Computed values

Ca3Mg2AgPb3 in P-6m2 by r²SCAN -> formation energy -0.44 eV per atom
HN2Ti3 in #164 by r²SCAN -> density 5.10 g cm⁻³, E_hull (compound itself excluded from the hull) 51 meV per atom, cohesive energy of the solid 5.80 eV per atom, DOS(E_F) 0.61 per eV per atom